formula; space group; system; theory; surface energy σ [J/m^2]
MoCoNiCu; I-4m2; (100) surface, 7.2 Å film; GGA-PBE; 2.4
AlInZnO4; R3m; (11-20)-oriented surface, 4.9-Å-thick slab; PET-MAD-S 1.6 (machine-learned potential); 1.4